Computed values

Within PBEsol, KNa4Br5 [R-3m] is found to have a mean electron mass of 0.32 m_e. Li2PtO3 [C2/m] was studied in BLYP, where its mean electron mass equals 1.29 m_e. Within TASK, Ca$_{2}$TeCl$_{2}$ [P$\bar{3}$m1] is found to have a mean electron mass of 0.60 m_e. BeCd$_{4}$S$_{5}$ [I$\bar{4}$m2] was studied in r2SCAN+rVV10, where its mean electron mass equals 0.19 m_e. KRbLaSbSe$_{4}$ [P2/m] was studied in r2SCAN (remark: doubtful), where its mean electron mass equals 0.30 m_e. MnHgCl$_{2}$ [C2/m] was studied in r2SCAN (remark: doubtful), where its mean electron mass equals 2.16 m_e. Li$_{2}$CdSnSeSTe$_{2}$ [Cm] was studied in AM05 (remark: doubtful), where its mean electron mass equals 0.26 m_e. Within vdW-DF3-opt2, BaCdF$_{4}$ [Cmc2$_{1}$] is found to have a mean electron mass of 0.56 m_e. Within MGGAC, In$_{3}$NbS$_{4}$ [I$\bar{4}$3m] (remark: doubtful) is found to have a mean electron mass of 1.10 m_e. BaSr3Sn4O12 [P4/mmm] was studied in PBEsol, where its mean electron mass equals 0.19 m_e. Within r2SCAN, SrPbHf$_{2}$O$_{6}$ [Imm2] is found to have a mean electron mass of 0.49 m_e. Within PBEsol, KLiTlTaSe$_{4}$ [I222] (remark: doubtful) is found to have a mean electron mass of 0.86 m_e.